Computed values

compound; case; method; min. nonbonded d(F···H), F in adsorbate, H in surface [Å]
octafluorocyclobutane adsorbed on β-Si3N4(0001) with 6.0 NH2 and 6.0 NH per nm²; molecular adsorbate, areal density 0.67 nm⁻²; r²SCAN+rVV10; 2.31